First-principles data

HSE06 on r²SCAN+rVV10 geometries gives a freestanding (101)-oriented HfO2 thin film 8 cation layers thick, cut from the ferroelectric orthorhombic Pca2_1 phase (polar axis ∥ c, 1 O removed and 1 NH put in instead at each surface of a 36 Å² cell) (remark: not checked against measurements) a bulk energy difference ΔE, parent phase minus monoclinic (P21/c) phase of 72.4 meV per cation.